Calculations on an O atom (bonded to 2 In and 1 Ga; to 2 In, 1 Ga and 1 Zn without the defect; 2.64 Å from the defect) at an O vacancy with one H 3.0 Å away (charge -1; as H on metal; the missing O was bonded to 1 In, 1 Ga and 1 Zn; the metals nearest to the vacant site are Zn at 1.6 Å, In at 2.0 Å, Ga at 2.5 Å, Zn at 3.1 Å and Zn at 3.5 Å) in amorphous InGaZnO4 (cooled at 270 K/ps) with HSE06 on r2SCAN geometries (remark: such values missed their lab check; a learned potential made the glass; it may ionize in a larger cell; metals trap two of the electrons, and in HSE06 such forms are almost never as stable as charge +1; includes a lasting rearrangement of the glass) yield a ¹⁷O QCC (C_Q) of -2.86 MHz.
With r²SCAN, we obtain for an O atom (bonded to 2 Ga and 2 Zn; 2.63 Å from the defect) at an O vacancy with one H 2.4 Å away (charge -1; as H on metal; the missing O was bonded to 2 Ga and 1 Zn; the metals nearest to the vacant site are Ga at 1.5 Å, Zn at 1.7 Å, Ga at 2.1 Å, Ga at 2.6 Å and Ga at 2.9 Å) in amorphous Ga-Zn oxide (Ga:Zn = 5:1) (remark: such values missed their lab check; a learned potential made the glass; metals trap two of the electrons) a ¹⁷O QCC (C_Q) of -3.51 MHz and an EFG tensor asymmetry of 0.53.
Calculations on an O atom (bonded to 2 Ga and 1 Zn at 1.81 to 2.01 Å) in amorphous Ga-Zn mixed oxide with a molar Ga-to-Zn ratio of 2:1 (melt-quench model no. 5, without defects) with LAK on r2SCAN geometries (remark: such values missed their lab check; a learned potential made the glass) yield a ¹⁷O QCC (C_Q) of 5.04 MHz.
With r2SCAN with semicore states, we obtain for an O atom (bonded to 2 In and 1 Ga at 1.86 to 2.09 Å) in amorphous In-Ga mixed oxide with a molar In-to-Ga ratio of 2:1 (melt-quench model no. 7, without defects) (remark: such values missed their lab check; a learned potential made the glass) a ¹⁷O QCC (C_Q) of 5.21 MHz.
With r²SCAN, we obtain for an O atom (bonded to 1 In and 2 Ga; 2.47 Å from the defect) at interstitial H (charge -1; as a hydroxyl; nearest metals Ga at 2.4 Å, In at 2.5 Å, In at 2.6 Å, Ga at 3.1 Å and In at 3.2 Å) in amorphous In-Ga mixed oxide with a molar In-to-Ga ratio of 1:1 (remark: such values missed their lab check; a learned potential made the glass; metals trap two of the electrons, and in HSE06 such forms are almost never as stable as charge +1; includes a lasting rearrangement of the glass) a ¹⁷O QCC (C_Q) of 4.51 MHz and an EFG tensor asymmetry of 0.37.
With LAK on r2SCAN geometries, we obtain for an O atom (bonded to 4 In at 2.15 to 2.27 Å) in amorphous In-Ga-Zn oxide (In:Ga:Zn = 3:1:1) (defect-free, quenched sample 6) (remark: such values missed their lab check; a learned potential made the glass) a ¹⁷O QCC (C_Q) of -1.10 MHz.
With r²SCAN, we obtain for an O atom (bonded to 3 Ga; 3.77 Å from the defect) at an O vacancy holding one H (charge -1; as H on metal; the missing O was bonded to 2 In and 1 Ga; nearest metals In at 1.9 Å, In at 1.9 Å, Ga at 1.9 Å, In at 3.3 Å and Ga at 3.5 Å) in amorphous In-Ga mixed oxide with a molar In-to-Ga ratio of 1:2 (remark: such values missed their lab check; a learned potential made the glass; metals trap two of the electrons, and in HSE06 such forms are almost never as stable as charge +1) a ¹⁷O QCC (C_Q) of 5.73 MHz and an EFG tensor asymmetry of 0.59.
Calculations on an O atom (bonded to 3 Ga at 1.86 to 2.05 Å) in amorphous mixed oxide of indium, gallium and zinc in the atomic proportions 1:4:1 (melt-quench model no. 8, without defects) with r2SCAN with semicore states (remark: such values missed their lab check; a learned potential made the glass) yield a ¹⁷O QCC (C_Q) of 5.13 MHz.
Calculations on an O atom (bonded to 2 In and 2 Zn at 1.97 to 2.41 Å) in amorphous In-Zn mixed oxide with a molar In-to-Zn ratio of 2:1 (melt-quench model no. 5, without defects) with r2SCAN with semicore states (remark: such values missed their lab check; a learned potential made the glass) yield a ¹⁷O QCC (C_Q) of -2.45 MHz.
With HSE06 on r2SCAN geometries, we obtain for an O atom (bonded to 2 In and 1 Ga; 3.15 Å from the defect) at an O vacancy (charge 0; the missing O was bonded to 3 In and 1 Ga; nearest metals In at 1.9 Å, In at 2.1 Å, In at 2.4 Å, Ga at 2.4 Å and Ga at 3.7 Å) in amorphous In-Ga-Zn oxide (In:Ga:Zn = 3:2:1) (remark: such values missed their lab check; a learned potential made the glass; it may ionize in a larger cell) a ¹⁷O QCC (C_Q) of 5.19 MHz.
With LAK on r2SCAN geometries, we obtain for an O atom (bonded to 1 In and 2 Ga at 1.85 to 2.19 Å) in amorphous mixed oxide of indium, gallium and zinc in the atomic proportions 1:2:1 (melt-quench model no. 5, without defects) (remark: such values missed their lab check; a learned potential made the glass) a ¹⁷O QCC (C_Q) of -3.56 MHz.
With LAK on r2SCAN geometries, we obtain for an O atom (bonded to 2 In and 2 Zn; 3.14 Å from the defect) at an O vacancy holding one H (charge -1; as H on metal; the missing O was bonded to 3 In and 1 Ga; nearest metals Ga at 1.8 Å, In at 2.2 Å, In at 2.4 Å, In at 2.5 Å and Ga at 3.4 Å) in amorphous mixed oxide of indium, gallium and zinc in the atomic proportions 2:1:2 (remark: such values missed their lab check; a learned potential made the glass; it may ionize in a larger cell; metals trap two of the electrons, and in HSE06 such forms are almost never as stable as charge +1; the sign means little, as η is near 1) a ¹⁷O QCC (C_Q) of -1.77 MHz.